Simulation summary

scalar-relativistic r2SCAN predicts that the Kr–Cd pair (neutral atoms, isolated) (lowest of the calculated electronic states) has a splitting between the two lowest-energy electron configurations found (R = 0.3 Å) of 0.33 eV, a splitting between the two lowest-energy electron configurations found (R = 0.45 Å) of 0.05 eV, a splitting between the two lowest-energy electron configurations found (R = 0.5 Å) of 0.08 eV, a splitting between the two lowest-energy electron configurations found (R = 0.7 Å) of 0.06 eV and a splitting between the two lowest-energy electron configurations found (R = 0.8 Å) of 0.52 eV.

DFT (LDA) gives rutile-phase TiO₂ with 1 substitutional Sn on the Ti sublattice per 8-formula-unit supercell ((110) film coherently strained to MoO₂, space group Cm, ideal rutile axes with a ≤ b, single domain, constant strain, T = 0 K) (remark: the same calculation in r2SCAN+rVV10 missed its lab check; the cell is polar, so this may be a frozen ferroelectric's response; undoped rutile TiO2 comes out much too soft) an orientationally averaged static dielectric constant of 57.0, a static relative permittivity along the film normal of 69.2, a static dielectric constant ε0 in the a direction of 50.0, a static permittivity εb of 50.0 and a static dielectric tensor component εcc of 70.9.

PBE0-D3(BJ) gives gaseous Ta(SiH3)Cl4 an electric dipole moment of 0.41 D, an E(HOMO) of -7.73 eV, a calculated frontier orbital energy gap of 4.50 eV, a zero-point energy (ZPE) of 77.9 kJ mol⁻¹, a standard molar entropy at 298 K of 448 J/(mol K) and a harmonic wavenumber of the strongest infrared band of 848 cm-1.

scalar-relativistic LDA gives the P–Tc pair (neutral atoms, isolated) (lowest electronic state found, relative to the separated-atom limit) (remark: not checked against measurements) an E_int at R = 1.8 Å of -3.977 eV and an E_int at R = 2 Å of -4.956 eV.

r2SCAN-D4//ωB97X-D3(BJ) predicts that the gas-phase dissociative electron attachment e⁻ + Ge(CH2SiMe3)Cl3 → GeCl3⁻ + CH2SiMe3 (remark: not checked against measurements) has a thermochemical onset at 0 K of -0.60 eV.

r2SCAN+rVV10 predicts that the Co(CO)₃(NO)/m-HfO₂(-111) adsorption system, fluorinated surface with 18.3 fluorine atoms/nm² (0.76 intact molecules per nm²) (remark: the surface is metastable, as it has a lower form) has a closest nonbonded contact between adsorbate O and surface Hf of 3.54 Å.

harmonic transition-state theory on rev-vdW-DF2 gives the reaction SiH3OC(CH3)(CHC(CH3)(O))* → acac* + SiH3* on Ir(111) (acac: acetylacetonate) (remark: this method missed its lab check on barriers; a lower, chelated state may have been missed; the path may rise further; the barrier may be far too high, as the path may not begin at the reactant's lowest pose; it probably has a faster way to split; only an estimate, as no saddle converged; further bonds break past the saddle) a log10 k_fwd (s⁻¹) at 200 °C of 6.5, a log10 k_fwd (s⁻¹) at 300 °C of 7.7 and a log10 k_fwd (s⁻¹) at 400 °C of 8.6.

hybrid DFT (HSE06) gives the Mg-vacancy pair (Mg_Si–V_N) in β-Si₃N₄ (3-coordinate N site, mean N–Si bond length 1.73 Å, spin-only moments 0 μB (charge +1) and 1 μB (charge 0)) (remark: one charge is never the lowest (negative U)) a donor level (+/0) above Ev of 1.66 eV and a donor level (+/0) below Ec of 4.10 eV.

scalar-relativistic MP2 gives the Be–Sc pair (neutral atoms, isolated) (lowest electronic state found, relative to the separated-atom limit) (remark: not checked against measurements) an E_int at R = 0.3 Å of 865.2 eV, an E_int at R = 0.35 Å of 598.0 eV, an E_int at R = 0.4 Å of 428.1 eV, an E_int at R = 0.45 Å of 317.2 eV, an E_int at R = 0.5 Å of 242.8 eV and an E_int at R = 0.6 Å of 151.5 eV.

RPBE predicts that an isolated Co adatom on Co(0001) with 0.25 ML I (remark: the added element's arrangement is assumed) has a d(ad–Co), shortest, most stable site of 2.30 Å, an adatom height at the lowest-energy site, relative to the outermost atom of the clean surface of -0.45 Å, a Bader charge in the most favourable adsorption site of 0.28 e and a magnitude of the adatom's Hirshfeld magnetic moment (spin only) at the lowest-energy site of 1.93 Bohr magnetons.

ωB97M-V with measured sublimation enthalpies and rev-vdW-DF2's formation energy of the solid predicts that the reaction 31 Ni(tmeda)Cl2(g) + 6 Si2Cl6(g) + 49 H2(g) → Ni31Si12(s) + 31 tmeda(g) + 98 HCl(g) (tmeda: tetramethylethylenediamine) (remark: this method missed its lab check) has a ΔH_rxn(298 K) of 41.13 eV.

rev-vdW-DF2//r2SCAN+rVV10 gives the reaction Ru(tmm)(CO)3 → C7H5O3Ru* + H* (by C-H scission; Ru(tmm)(CO)3 = tricarbonyl(trimethylenemethane)ruthenium) on Cu native-oxide surrogate, Cu₂O(100) with 5.6 bridging OH per square nanometer (1.43 nm² periodic slab model) (remark: not checked against measurements) a reaction energy to the adsorbed products relative to the separated reactants (annealed surface) of -0.05 eV.

PBEsol at r2SCAN's lattice predicts that Ge on Si's site next to interstitial N in diamond cubic Si (space group Fd-3m) (charge -1, C1 symmetry, local vibrational mode: the 2nd highest of 2) has a harmonic vibrational frequency (64-site supercell, single k-point) of 667 cm-1.

LAK on r2SCAN geometries predicts that InAs:Si (F-43m, N_Si = 2.8×10²⁰ cm⁻³, 1.56% of As sites) (neutral dopants in a periodic supercell, lattice constants fixed at the undoped r2SCAN+rVV10 values, without SOC) (remark: not checked against measurements) has a calculated undoped host band gap of 0.589 eV.

r2SCAN+rVV10 predicts that diethyl disulfide adsorbed on amorphous Al2O3 with 7.2 OH per nm² (1.11 nm² cell) (remark: one patch of a glass that a learned potential made; the slab has a lower form) has a shortest sulfur–aluminum distance, from the molecule to the surface of 2.57 Å, a shortest sulfur–hydrogen distance, from the molecule to the surface of 2.66 Å and a Bader charge of the adsorbate of 0.03 e.

hybrid DFT (HSE06) predicts that wurtzite Al₀.₆₇Sc₀.₃₃N with 8.33% Ca and 8.33% Si on the cation sublattice (zero external stress, random alloy modelled by one Al₂₄Sc₁₆Si₄Ca₄N₄₈ SQS) has a static k value perpendicular to the c-axis at fixed strain of 9.83 and an εzz (static, z ∥ c) at constant strain of 13.36.

hybrid DFT (HSE06) predicts that V_O with H and F added, near the amorphous Al₂O₃/amorphous In₃GaZn₂O₈ interface (in the amorphous Al₂O₃, 0.4 Å away from interface 1) (remark: one site in one model; a lower structure may be missing; not checked against measurements) has a ΔE of passivation exchanging atoms with molecular H₂ and F₂ (negative means exothermic), EF = midgap of amorphous In₃GaZn₂O₈ of -4.39 eV and a passivation reaction energy (negative if exothermic) from HF (Fermi level at mid-gap of amorphous In3GaZn2O8) of -1.48 eV.

rev-vdW-DF2 gives the reaction MoON* → MoO* + N* on Mo/N-terminated β-Mo2N(001) a breaking Mo-N bond distance at the TS of 2.70 Å, a rigid-slab imaginary frequency at the first-order saddle point, given as a positive number of 128 cm-1, a Bader charge on the adsorbate in the transition state (net) of -1.23 e and a change in forward activation energy on including zero-point energy of -0.04 eV.

ωB97M-V//ωB97X-D3(BJ) gives the gas-phase dissociative ionization e⁻ + Mo(allyl)(CO)2 → Mo(CO)2 + allyl⁺ + 2 e⁻ (remark: not checked against measurements; a ground state's spin is unsure) a thermochemical onset at 0 K of 11.00 eV.

DFT (r2SCAN) predicts that the bcc Mo Σ13 (510)[001] symmetric tilt grain boundary containing Ag (one solute per 0.76 nm² of GB, occupying the most loosely packed Mo site) (remark: this method missed its lab check) has an energy change on moving the solute from a substitutional site in bulk Mo to the segregation site of -1.19 eV.

optB88-vdW//rev-vdW-DF2 predicts that the reaction Al(CH3CH(CH2)CH3)F2* → AlF2* + CH3CH(CH2)CH3* on Al-terminated Al3Ti(110) (remark: this method puts whole depositions too far uphill) has a ΔE_rxn (species adsorbed separately) of 0.57 eV.

a collision-limit estimate on ωB97M-V//PBE0-D3(BJ) predicts that the gas-phase reaction TiF3(OH) → TiF2(OH) + F (remark: not checked against measurements) has an upper bound on log10(k∞/s⁻¹) at 200 °C of -42.6, an upper bound on log10(k∞/s⁻¹) at 300 °C of -32.2 and an upper bound on log10(k∞/s⁻¹) at 400 °C of -24.8.

hybrid DFT (HSE06) predicts that H on Ge's site in zinc-blende GeSi (space group F-43m) (with the pure elements as reservoirs) (remark: not checked against measurements) has a defect formation energy at mid-gap of 3.38 eV, an energetically most favorable charge state, Fermi level halfway between VBM and CBM of -1 e, a defect formation energy of the +1 charge state for EF at the valence band edge of 3.44 eV, a defect formation energy of the 0 charge state for EF at the valence band edge of 3.53 eV, a defect formation energy of the -1 charge state for EF at the valence band edge of 3.92 eV and a defect formation energy of the -2 charge state for EF at the valence band edge of 4.76 eV.

r2SCAN+rVV10 predicts that the reaction C3H8ClSi* + H2 → SiMe3Cl + H* at a full inhibitor layer of chlorotrimethylsilane (bound by SiMe3Cl → SiC3H8Cl* + ½ H2; 1.9 per nm²) on clean Ru(0001) (1.57 nm² periodic slab model) (remark: some of the layer's molecules broke further as it was packed; the reference surface relaxed to a lower form; the surface rearranged as it relaxed) has a lower bound on the imaginary frequency along the reaction coordinate at the transition state of 1022 cm-1 and a ZPE correction to ETS (reference: separated reactants) of 0.06 eV.

rev-vdW-DF2 on r2SCAN+rVV10 geometries predicts that one Ne atom in a-SiO₂ (normal density, bond-switching model) (lowest-energy site in one cell, centered 3.09 Å from the nearest atom of the pristine glass, shortest contact Ne–O 3.09 Å) (remark: not checked against measurements; the glass is a bond-switching model) has an E_sol (vs. free gas, < 0 if bound) of -0.11 eV.

transition-state theory on rev-vdW-DF2//r2SCAN+rVV10 predicts that the reaction O-H* + RuCpEt(CO)2 → O-Ru(C5H5)(CO)2* + C2H6 (RuCpEt(CO)2 = dicarbonyl(cyclopentadienyl)(ethyl)ruthenium) on a-TiO₂ (4.1 OH/nm²) (1.46 nm² supercell, gas pressure 10 Pa) (remark: this method missed its lab check on sticking probabilities; one patch of a glass that a learned potential made) has an Arrhenius activation energy of the surface reaction starting from the adsorbed state at 250 °C of 0.92 eV, a log10 of the surface reaction rate constant relative to the adsorbed state, k in s⁻¹, T = 250 °C of 3.7, a log10 of the rate constant of the reverse reaction in s⁻¹ at 250 °C of -1.4 and a log10 of the fraction of impinging molecules that react at 250 °C of -7.5.

ωB97X-D3(BJ) predicts that gaseous MoF4Cl2⁺ (doublet, cation of: dichlorotetrafluoromolybdenum) has a Hirshfeld atomic charge of Mo of 1.09 e, a Hirshfeld atomic charge of each F of -0.13 e, a minimum Hirshfeld atomic charge q(Cl) of 0.16 e, a most positive chlorine Hirshfeld atomic charge of 0.25 e, a Hirshfeld ρs(Mo) of 0.01 and a Hirshfeld spin density on each fluorine atom of 0.01.

r2SCAN+rVV10 predicts that t-PbTi₀.₈₃₃Zr₀.₁₆₇O₃, 180° domain wall, (100) wall plane (one random 180-site configuration) has a lattice parameter a of a single domain of 3.923 Å and a lattice parameter c of a single domain of 4.185 Å.

DFT (r2SCAN) gives an In atom (with a share of the trapped electrons; neighbours O at 2.07, 2.30 and 2.56 Å; H at 2.07 Å; nearest metal In at 2.84 Å; 1.93 Å from the defect) at an O vacancy holding one H (charge -1; as H on metal; the missing O was bonded to 2 In and 1 Zn; nearest metals In at 1.9 Å, In at 2.0 Å, In at 2.6 Å, Ga at 3.2 Å and Ga at 3.3 Å) in a-InGaZnO₄ obtained at a quenching rate of 270 K ps⁻¹ (remark: a learned potential made the glass; metals trap two of the electrons, and in HSE06 such forms are almost never as stable as charge +1; includes a lasting rearrangement of the glass) a sphere-projected s population difference for the same atom (defective minus defect-free) of 0.22.

RPBE//rev-vdW-DF2 gives AlH(N(CH₃)₃)(ads) → AlH(ads) + N(CH₃)₃(ads) on Al₃Sc(111) (Al/Sc-terminated) an activation energy from the adsorbed reactant of 0.40 eV.

r2SCAN+rVV10 gives pseudomorphic Pt/Rh(100) (remark: this method missed its lab check on wetting) an incremental formation energy per atom of layer 1 vs. unstrained bulk metal (negative values indicate wetting) of -0.38 eV, an energy per atom to add ML 2, referenced to strain-free bulk metal of 0.07 eV, an energy per atom to add ML 3, referenced to strain-free bulk metal of 0.07 eV, a difference in surface energy between the 1 ML-covered and clean substrate, film atoms referenced to the bulk metal of -0.85 J/m^2, an average energy per atom to desorb the whole first monolayer as free atoms of 6.49 eV and an overlayer-to-subsurface energy difference per atom, E_sub − E_surf, for the first ML capped by one substrate layer of 0.39 eV.

r2SCAN + Boltzmann transport with a constant mean free path gives LuRh₃B₂ (space group P6/mmm, no. 191) (r²SCAN geometry) (remark: this method missed its lab check; may not be converged; the bands' parts of the mean Hall coefficient nearly cancel, so unequal scattering could change even its sign; so anisotropic that a polycrystal's value can lie far from the mean) a low-field ordinary Hall constant at 295 K for a field applied along the a direction (positive if hole-like) of 1.82 ×10⁻¹⁰ m³/C, a 295 K low-field ordinary Hall coefficient (B along c, electrons negative, holes positive) of 1.14 ×10⁻¹⁰ m³/C and an ordinary ⟨RH⟩ (295 K, B → 0, orientation average) of 1.59 ×10⁻¹⁰ m³/C.